Calculated properties

Within HSE06 on r2SCAN geometries, an O atom (bonded to 3 In; 2.73 Å from the defect) at an O vacancy holding two H (charge +2; as one H on metal and a hydroxyl; the missing O was bonded to 4 In; nearest metals In at 1.9 Å, In at 2.2 Å, In at 2.3 Å, In at 2.5 Å and In at 3.7 Å) in amorphous In₂O₃ (remark: such values missed their lab check; a learned potential made the glass) is found to have a quadrupole coupling C_Q of ¹⁷O of 4.71 MHz.

the reaction RuO(C2H5)F3* → RuO(C2H4)F3* + H* on Ru(0001) was studied in rev-vdW-DF2, where its C-H distance in the transition state (breaking bond) equals 1.61 Å, its magnitude of the transition state's imaginary frequency (rigid slab) equals 909 cm-1, its net Bader charge on the adsorbate in the transition state equals -1.67 e and its zero-point correction to the forward barrier equals -0.16 eV.

Within r2SCAN-D4//ωB97X-D3(BJ), gaseous ReO3F (name: fluorotrioxorhenium) (remark: not checked against measurements) is found to have a vertical ionization energy of 12.27 eV, an adiabatic ionization energy of 12.07 eV, a vertical electron affinity of 0.86 eV, an adiabatic electron affinity of 1.68 eV and an anion vertical detachment energy of 2.63 eV.

An O atom (bonded to 3 In and 1 Zn; 3.90 Å from the defect) at interstitial H (charge -1; as a hydroxyl; nearest metals In at 2.3 Å, Zn at 2.4 Å, In at 2.6 Å, In at 2.7 Å and In at 3.4 Å) in amorphous oxide with a metal composition of In:Ga:Zn = 4:1:1 was studied in DFT (r2SCAN) (remark: not checked against measurements; a learned potential made the glass; it may ionize in a larger cell; metals trap two of the electrons, and in HSE06 such forms are almost never as stable as charge +1; includes a lasting rearrangement of the glass; without the cell's charged background, about 0.2 eV higher per unit of positive charge; with the core hole its sign may differ), where its initial-state O 1s binding-energy shift (relative to its element's mean in the defect-free film) equals -0.13 eV and its initial-state O 1s binding-energy shift (relative to the same atom without the defect) equals -0.18 eV.